Task: estimate the ωB97M(2)//PBE0-D3(BJ) result for the gas-phase reaction [Ag(OtBu)]2 → 2 Ag(OtBu) (remark: not checked against measurements).
Answer: Δ_dissH(298 K) 191.7 kJ/mol

Task: estimate the DFT-r2SCAN result for mercury at the magnesium position in periclase (magnesium oxide) (minimum-energy configuration at every charge state) (remark: not checked against measurements).
Answer: ε(0/+1) − Ev 0.48 eV, pressure coefficient of the (+1/0) transition level relative to the valence band maximum 7 meV/GPa and rate of change with pressure of EC − ET for the (+1/0) level 54 meV/GPa

Q: What does HSE06 ΔSCF give for an Al atom (bonded to 4 O at 1.75 to 1.84 Å; 1.1 Å into the amorphous Al2O3 from the interface) in a stack of Al2O3 on InP(001) (In-term.) (remark: atoms' shifts narrowly missed their lab check; one small model of the interface; the frozen core made Al's shifts 12% off in test molecules)?
A: The ΔBE(Al 2p) vs. the amorphous Al2O3 interior mean is -0.19 eV.

Task: estimate the B2GP-PLYP-D3(BJ)//ωB97X-D3(BJ) result for the gas-phase dissociative electron attachment e⁻ + ZnCl(NMe2) → Zn(NMe2) + Cl⁻ (remark: not checked against measurements).
Answer: thermodynamic threshold energy at 0 K 1.02 eV

Task: estimate the LAK on r²SCAN geometries result for an O atom (bonded to 3 Ga and 1 Zn; 2.79 Å from the defect) at an O vacancy (charge 0; the missing O was bonded to 1 In and 2 Ga; nearest metals In at 1.1 Å, Ga at 1.5 Å, Ga at 3.2 Å, Ga at 3.3 Å and Ga at 3.4 Å) in amorphous In-Ga-Zn oxide (In:Ga:Zn = 1:4:1) (remark: such values missed their lab check; a learned potential made the glass; includes a lasting rearrangement of the glass).
Answer: C_Q(¹⁷O) 3.09 MHz

Task: estimate the r²SCAN with HSE06 band edges result for sulfur at the oxygen position in monoclinic hafnium oxide (space group P21/c) (4e site, 3 Hf + 1 O neighbors, mean distance 2.19 Å) (remark: the host's gap may be too narrow; the carriers probably lie mostly on the host's atoms).
Answer: ε(0/+2) − Ev 1.93 eV and Ec − ε(0/+2) 3.76 eV

Q: What does rev-vdW-DF2 give for the surface reaction NH3* + I* ⟶ NH2* + HI* on the Cu(111) slab (remark: this method missed its lab check; only an estimate, as no saddle converged)?
A: The reaction barrier referenced to the separately adsorbed reactants is 2.17 eV.

Task: estimate the RPBE//rev-vdW-DF2 result for the surface reaction CH3C(CH2)NC(CH3)NCCH3* → CH3CNC(CH3)NC(CH2)CH2* + H* on the Ni-terminated δ-Ni2Si(100) surface (axes b < a < c) (remark: not checked against measurements).
Answer: reaction energy with each species adsorbed separately 0.45 eV

Task: estimate the ωB97M-V//ωB97X-D3(BJ) result for InBr2⁻(g) → InBr⁻(g) + Br(g) (remark: not checked against measurements).
Answer: dissociation energy D_0 4.15 eV

Q: What does DFT-r2SCAN give for a Zn atom (bonded to 4 O; 3.95 Å from the defect) at an O vacancy holding one H (charge -1; as H on metal; the missing O was bonded to 2 In and 1 Zn; nearest metals In at 2.0 Å, In at 2.1 Å, Zn at 2.7 Å, Zn at 3.5 Å and In at 3.6 Å) in amorphous InGaZnO4 of low density (5.53 g/cm³) (remark: such values missed their lab check; a learned potential made the glass; it may ionize in a larger cell; metals trap two of the electrons, and in HSE06 such forms are almost never as stable as charge +1)?
A: The ⁶⁷Zn C_Q is -10.8 MHz and the asymmetry parameter of the nuclear quadrupole interaction is 0.82.

Task: estimate the DFT-PBEsol result for Y,Nb-codoped polar orthorhombic Hf0.5Zr0.5O2 (Pca2₁) with 12.5% Y and 12.5% Nb on the cation sites (zero stress, single Hf12Zr12Y4Nb4O64 SQS, single domain, axis 1 ∥ long axis, axis 3 ∥ P (fluorite reference)) (remark: not checked against measurements).
Answer: piezoelectric strain coefficient d33 -2.7 pm/V, piezoelectric strain coefficient d31 -4.3 pm/V, piezoelectric strain coefficient d32 -2.5 pm/V, piezoelectric strain coefficient d15 -3.9 pm/V, piezoelectric strain coefficient d24 10.3 pm/V and effective d33,f of a film clamped by its substrate, along c -4.76 pm/V

Task: estimate the r²SCAN+rVV10 result for the reaction HfI4 → HfI3* + I* at a full inhibitor layer of butanal (bound by butanal → C4H7O* + ½ H2; 3.8 per nm²), less one molecule per cell, on bare Ru(0001) surface (1.57 nm² surface unit cell) (remark: not checked against measurements; the inhibitors move aside, over an unknown barrier).
Answer: reaction energy with the products still adsorbed, referenced to the separated reactants -4.39 eV

Task: estimate the DFT-r2SCAN result for an oxygen self-interstitial in monoclinic zirconia (space group P21/c) (charge 0, at a 3-fold site of O, C1 symmetry, local vibrational mode: the only one, mainly a stretch of O-O) (remark: its lab check passed, but had no case like this).
Answer: harmonic vibrational wavenumber 928 cm⁻¹, harmonic frequency ω with the defect oxygen atom labeled as ¹⁸O instead of ¹⁶O 902 cm⁻¹ and localized-mode frequency in the harmonic approximation with an O at 1.48 Å from the defect's O labeled as ¹⁸O rather than ¹⁶O 901 cm⁻¹

Q: What does transition-state theory on optB88-vdW//r²SCAN+rVV10 (no better than guessing on published processes) give for the initial uptake of RuO4 after the inhibitor trimethoxy(propyl)silane (100 Pa; a layer with a one-molecule gap in each cell wherever it stays) on bare Ru(0001) versus amorphous SiO2 with 4.1 OH per nm² (precursor at 10 Pa) (remark: r2SCAN+rVV10 missed its lab check on sticking probabilities; first steps on ideal surfaces, not a film's selectivity; one patch of a glass that a learned potential made; the limits are for a further step that takes 1 s or no time; the slab has a lower form; this approach missed its lab check on selectivity; uptake on Ru(0001) may be too high)?
A: The lower bound on log10 of the ratio of uptake rates, Ru(0001) to SiO2, at 150 °C is 10.1 and the upper limit of the log10 uptake-rate ratio Ru(0001)/SiO2 at 150 °C is 22.2.

Q: What does ωB97X-D3(BJ) give for gaseous GeCl4(py)⁺ (doublet, in loosely held pieces, cation of: tetrachloro(pyridine)germanium) (remark: DFT may falsely share the charge between the ion's pieces)?
A: The zero-point vibrational energy is 2.614 eV.

Task: estimate the DFT-HSE06 result for the Σ3 (110) twist grain boundary in diamond-cubic C (remark: not checked against measurements).
Answer: γGB 4.382 J m⁻²

Task: estimate the DFT-PBEsol result for perovskite SmAlO3 (stress-free, space group Pnma, pseudocubic axes a ≤ b ≤ c, single domain at 0 K and fixed strain).
Answer: static dielectric constant ε0 in the a direction 18.1, εb(0) 19.6 and static permittivity εc 19.6

Task: estimate the HSE06-D3(BJ)//r²SCAN+rVV10 result for the etch step (*Ge)2(*GeH)Si(OH) + HF(g) + HF(g) → (*Ge)2(*GeH)SiF + HF(g) + H2O(g) (HF replacing OH, with a second HF as the proton's relay) on Si0.5Ge0.5(100) fully covered by OH–Si–Ge–H dimers, with the adsorbates on alternating sides of the row (fourfold-coordinated Si, initially 1.66 Å from O and 2.39/2.39/2.46 Å from its Ge neighbors, 1.66 Å bond dissociates, 1.22 nm² simulation cell) (remark: r2SCAN+rVV10 missed its lab check on barriers; one random arrangement of the alloy).
Answer: energy barrier from the adsorbed reactants to the transition state 0.93 eV, transition-state energy minus the sum of the isolated reactant energies -0.20 eV, reverse activation barrier with respect to the adsorbed final state 0.97 eV and overall energy barrier (largest increase from any state to a subsequent one, including desorption) 0.93 eV

Q: What does r²SCAN+rVV10 give for O3 adsorbed on the amorphous Al2O3 surface carrying 7.2 OH per square nanometre (molecularly adsorbed at 0.90 per nm²) (remark: one small patch, and a learned potential made the glass; the surface is metastable, as it has a lower form)?
A: The Q_Bader(adsorbate), net is -0.14 e and the shift in the local vacuum level above the surface upon adsorption is -0.01 eV.

Task: estimate the LC-ωPBE-D3(BJ)/SMD//B3LYP-D4 with no outer waters result for the reaction [Cr(H2O)6]³⁺ + C2H6O7P2²⁻ ⇌ [Cr(C2H6O7P2)(H2O)4]⁺ + 2 H2O in aqueous solution (ligand, in any protonation state: 1-hydroxyethane-1,1-diphosphonate) (remark: the same calculation in ωB97M-V/SMD missed its lab check; the method's mean absolute error on like measurements is 8.8 log units).
Answer: binding constant expressed as log10 K at 25 °C 28.0

Q: What does ωB97M(2)//PBE0-D3(BJ) give for the gas-phase reaction AlH2Cl → AlH + HCl (remark: not checked against measurements)?
A: The enthalpy change of the reaction at 298 K is 271.7 kJ/mol.

Task: estimate the ωB97M-V/SMD//B3LYP-D4 result for the aqueous cleavage of the Si-O bond of SiF3-OSi(OH)3 (a cluster model of SiO2) by water (helped by NH4⁺) (3 additional explicit H₂O, etchant at 1 mol L⁻¹, associative reaction path) (remark: this method missed its lab check).
Answer: ΔGRC relative to isolated reactants (T = 25 °C) 19.7 kJ/mol, ΔG‡(TS1) vs. separated reactants (Si–O formation, 25 °C) 27.0 kJ/mol, Gibbs free energy of the first intermediate (adduct) relative to the separated reactants at 25 °C 17.6 kJ/mol, G(TS2) − G(separated reactants) for H transfer at 25 °C 21.0 kJ/mol, G_rel of intermediate 2 (adduct, 25 °C, reference: reactants at infinite separation) 11.7 kJ/mol and ΔG(TS3, H transfer) vs. separated reactants at 25 °C 33.4 kJ/mol

Task: estimate the transition-state theory on optB88-vdW//r²SCAN+rVV10 result for the reaction N-H* + HfCp2Me2 → N-Hf(C5H5)2Me* + CH4 (HfCp2Me2 = bis(cyclopentadienyl)dimethylhafnium) at a full inhibitor layer of acetic acid (bound by AcOH + NH2* → C2H3O2* + NH3; 4.3 per nm²) on a-Si3N4 with 4.3 NH2/nm² and 4.3 NH/nm² (10 Pa gas pressure, 1.16 nm² cell) (remark: not checked against measurements; from a constrained structure, not a true saddle; its edge-sharing tetrahedra may be unusually reactive; one patch of a glass that a learned potential made; the slab has a lower form; with estimated vibrations).
Answer: Arrhenius parameter Ea for the rate constant from the adsorbed state at 250 °C 1.87 eV, log10(k/s⁻¹) from the adsorbed state at 250 °C -7.1, base-10 logarithm of the reverse rate coefficient in s⁻¹ at 250 °C 8.4 and decadic logarithm of the reaction probability per incident molecule at 250 °C -15.6

Task: estimate the PBEsol (partly with r²SCAN force constants) + T-matrix and Boltzmann transport result for hydrogen in an interstitial position in α-beryllium oxide (q = -1, without phonon-carrier scattering, orientational average) (remark: the same calculation in r2SCAN missed its lab check on dopants that give free carriers; the defect's scattering is probably a little low).
Answer: lattice thermal conductivity κL (300 K, 1e17 defects/cm³) 371 W/m-K, κL at 300 K with 1 × 10¹⁸ defects/cm³ 367 W/m-K, lattice thermal conductivity at 300 K for a defect concentration of 1 × 10¹⁹ cm⁻³ 335 W/m-K, lattice thermal conductivity κL (300 K, 1e20 defects/cm³) 209 W/m-K and κ_lat(300 K) at a defect concentration of 1×10²¹ cm⁻³ 86.5 W/m-K

Task: estimate the HSE06 on r²SCAN geometries result for an O atom (bonded to 4 In at 2.08 to 2.36 Å) in amorphous form of In2O3 (no defects, quench #2) (remark: such values missed their lab check; a learned potential made the glass).
Answer: C_Q(¹⁷O) 2.66 MHz

Q: What does DFT-PBEsol give for a (001) superlattice of rutile TiO2 and HfO2 (7 and 1 cation planes in turn, stress-free, space group Pmna) (remark: not checked against measurements)?
A: The ω_min of the optical phonons at Γ (48-atom cell, nonanalytic term excluded) is 41 cm⁻¹ and the highest long-wavelength optical phonon frequency (48-atom cell, no longitudinal-transverse splitting) is 803 cm⁻¹.

Task: estimate the ωB97X-D3(BJ) result for the protonolysis reaction SiCl(CH3)3(g) + HCl(g) → SiCl2(CH3)2(g) + CH4(g).
Answer: reaction entropy ΔSr (298 K, 1 bar) -3.2 J/(mol K) and zero-point energy correction to the reaction enthalpy 7.8 kJ/mol

Task: estimate the r²SCAN+rVV10 result for a free-standing (110) film of 4 cation layers cut from polar orthorhombic (Pca21) Hf0.5Zr0.5O2 (polar axis c, Hf and Zr in alternate planes, bare) (remark: not checked against measurements).
Answer: specific surface energy (mean of both faces) 1.88 J m⁻², E − E(bulk monoclinic P21/c) 1118.0 meV per cation, polymorph energy of the bulk from which the slab was cut, measured from the monoclinic (P21/c) bulk 39.3 meV per cation and absolute vacuum-level difference between the two surfaces 0.00 eV

Q: What does DFT-PBEsol give for anatase TiO2 with 1 Mg_Ti + 1 Mg_i per 8 f.u. (lowest-energy configuration found, zero stress, space group P1, axes of the ideal anatase cell with a ≤ b) (remark: not checked against measurements; the cell is polar, so this may be a frozen ferroelectric's response; includes local shifts around the defects)?
A: The ionic dipole moment per unit volume from formal charges is 8.6 μC cm⁻².

Q: What does r²SCAN on r²SCAN+rVV10 geometries give for one Ar atom in fluorosilicate glass (SiOF) with 7% F (modelled as Si36F8O68) (at one cell's bottleneck, in a ring of 7 Si and 7 O atoms, centred 2.01 Å from the nearest atom of the undisturbed glass, closest contact Ar to O 2.72 Å) (remark: not checked against measurements; the glass is a bond-switching model)?
A: The permeation barrier (highest point on the lowest-barrier path through the glass, relative to the free gas) is 1.02 eV and the diffusion energy barrier ΔE_diff (top of the easiest pathway through the glass, with the lowest-energy site as zero) is 1.10 eV.

Q: What does optB88-vdW//rev-vdW-DF2 give for decomposition of adsorbed RhCl(CO)2 to adsorbed RhCl(CO) and adsorbed CO on Rh(111) with 6.0 preadsorbed Cl atoms per nm² (1.01 nm² surface supercell) (remark: the same calculation in rev-vdW-DF2 missed its lab check on clean surfaces' barriers; any barrier to entering the layer is left out)?
A: The apparent activation energy relative to the gas-phase reactant is -1.90 eV.

Q: What does DLPNO-CCSD(T)/CBS//B3LYP-D4 plus ωB97M-V/SMD solvation with no outer waters give for the aqueous ligand substitution [SnCl5(H2O)]⁻ + Cl⁻ → [SnCl6]²⁻ + H2O (remark: the same calculation in ωB97M-V/SMD missed its lab check; the method's mean absolute error on like measurements is 9.5 log units)?
A: The binding constant expressed as log10 K at 25 °C is 5.9.